Calculated properties

AuInSn [P4_2/mmc] by r²SCAN -> average Au Bader charge -1.04 e, average In Bader charge 0.57 e, average Sn Bader charge 0.47 e
TlNiS [P2_1/c] by r2SCAN+rVV10 -> average Tl Bader charge 0.47 e, average Ni Bader charge 0.32 e, average S Bader charge -0.79 e
double perovskite Nd2NiMnO6 by r2SCAN+U -> average Nd Bader charge 2.22 e, average Ni Bader charge 1.34 e, average Mn Bader charge 1.97 e, average O Bader charge -1.29 e
Cu2MgO4 [P3m1] by r²SCAN -> average Cu Bader charge 1.42 e, average Mg Bader charge 1.75 e, average O Bader charge -1.15 e
MnTiO3 [Pnma] by r2SCAN+U -> average Mn Bader charge 1.55 e, average Ti Bader charge 2.39 e, average O Bader charge -1.31 e
KBiCdCl6 [P-31c] by r2SCAN+rVV10 -> average K Bader charge 0.87 e, average Bi Bader charge 1.77 e, average Cd Bader charge 1.23 e, average Cl Bader charge -0.65 e
C12H26Cl4N2O2Pt [P-1] by r2SCAN+rVV10 -> average N Bader charge -1.24 e, average H Bader charge 0.07 e, average Pt Bader charge 1.22 e, average C Bader charge 0.29 e, average O Bader charge -1.14 e, average Cl Bader charge -0.45 e
Y3BiTe [Pnma] by r2SCAN+rVV10 -> average Y Bader charge 1.26 e, average Bi Bader charge -1.96 e, average Te Bader charge -1.81 e